Simulation summary

Crystal & Symmetry & Case & Method & Remark & Result \\
\hline
orthorhombic NiBi₂O₆ & Pnnm & V(Ni)⁰, 36-atom cell & HSE06 & - & density of states within about 0.4 eV of the Fermi level 0.174 states/eV per atom \\
CdI2-type HfTe₂ & - & K(Hf), 1 in 9 & r²SCAN & - & density of states within about 0.4 eV of the Fermi level 0.344 states/eV per atom \\
Sc2Pt5Zn & Pbam & - & WC & - & density of states within about 0.4 eV of the Fermi level 0.168 states/eV per atom \\
L12 Ni₃Sn & Pm3̄m & Ge(Ni), 1 in 24 & LDA & - & density of states within about 0.4 eV of the Fermi level 0.613 states/eV per atom \\
monoclinic MgNi₄Al₈ & C2/m & Ni(Al)⁰ (10-fold site), 26-atom cell & LDA & - & density of states within about 0.4 eV of the Fermi level 0.378 states/eV per atom \\
Ag2Pt2AlGa & Pm & - & revTPSS & - & density of states within about 0.4 eV of the Fermi level 0.256 states/eV per atom \\
tetragonal TiV₅Pd₂ & P4̄m2 & - & PBEsol & - & density of states within about 0.4 eV of the Fermi level 1.197 states/eV per atom \\
rhombohedral RuCo₃Ge₃Si & R3 & - & BEEF-vdW & - & density of states within about 0.4 eV of the Fermi level 0.612 states/eV per atom; spin polarisation near the Fermi level -25.86 %; largest spin moment on one atom 0.331 μB \\
tetragonal K₂TiFeO₆ & P4mm & Pb(Ti), 1 in 4 & r²SCAN & doubtful & density of states within about 0.4 eV of the Fermi level 0.140 states/eV per atom; spin polarisation near the Fermi level 20.35 %; net spin moment of the cell 9.358 μB \\
tetragonal V₂Al₃ & P4/m & Ge(Al) (next to 6 Al and 6 V), 1 in 18 & r²SCAN & - & density of states within about 0.4 eV of the Fermi level 0.643 states/eV per atom \\
tetragonal Pt₆PdSn & P4/mmm & Sn(Pt)⁰ (next to 4 Pd and 8 Pt), 32-atom cell & r²SCAN & - & density of states within about 0.4 eV of the Fermi level 0.837 states/eV per atom \\
monoclinic MgNb₁₇C₉ & Cm & - & HSE06 & - & density of states within about 0.4 eV of the Fermi level 0.367 states/eV per atom \\
monoclinic Cu₂ZnSnSe₃Te & Cm & In(Zn), 1 in 4 & r²SCAN & - & density of states within about 0.4 eV of the Fermi level 0.180 states/eV per atom \\
orthorhombic CaMg₂Rh & Pnma & In(Mg), 1 in 16 & rev-vdW-DF2 & - & density of states within about 0.4 eV of the Fermi level 0.495 states/eV per atom \\
orthorhombic VCo₂B₄ & Immm & - & r²SCAN & - & density of states within about 0.4 eV of the Fermi level 0.345 states/eV per atom \\
monoclinic Ge₂Si₁₃C & Cm & V(Si)⁰ (site 10 of 13), 32-atom cell & HSE06 & doubtful: a label or description may not fit the structure that was computed & density of states within about 0.4 eV of the Fermi level 0.137 states/eV per atom \\